DFT results

At the r2SCAN+U level, Fe4PbBaO8 in P312 shows a magnetic moment per atom of 0.00 μB per atom. According to r2SCAN meta-GGA, ReO(CN) in P31m has a magnetic moment per atom of 0.00 μB per atom.